First-principles data

Task: estimate the RPBE + transition-state theory with r²SCAN vibrations result for TiSi₂ (titanium disilicide) (Fddd) (0.2 at.% Si-rich, lattice parameters ordered a < b < c) (remark: the same calculation in r2SCAN missed its lab check on diffusion in compounds; leaves out a mechanism that could be faster; a lower path may exist).
Answer: Ea of Ti net-transport diffusivity (not tracer) at 300 °C, ∥ c 4.00 eV, lg D of Ti parallel to c at 100 °C, mass-transport diffusivity rather than tracer diffusivity, D in cm² s⁻¹ -56.1, lg D of Ti parallel to c at 300 °C, mass-transport diffusivity rather than tracer diffusivity, D in cm² s⁻¹ -37.2 and lg D of Ti parallel to c at 400 °C, mass-transport diffusivity rather than tracer diffusivity, D in cm² s⁻¹ -32.0